HSE06 predicts that V3WC4 (space group P4/mmm) (remark: doubtful) has a Debye temperature from elastic wave velocities of 842.8 K.

r2SCAN predicts that LiHg2TlS4 (space group I-42m) has a Debye temperature from elastic wave velocities of 174.5 K.

r2SCAN gives Ba5Bi2OSe (space group P4/mmm) a Debye temperature from elastic wave velocities of 186.4 K.

PBEsol gives Mo4Al3 (space group Fmmm) a Debye temperature from elastic wave velocities of 464.3 K.

r2SCAN gives Au3Ag6In2 (space group C2/m) a Debye temperature from elastic wave velocities of 176.0 K.

PET-OMat-S (machine-learned potential) gives Ag3BiSe4 (space group I-42m) a Debye temperature from elastic wave velocities of 133.8 K.

PBEsol gives Cs3NaAu2Sb2 (space group Pm) a Debye temperature from elastic wave velocities of 87.38 K.

r2SCAN gives ZrSe (space group P63/mmc) a Debye temperature from elastic wave velocities of 391.1 K.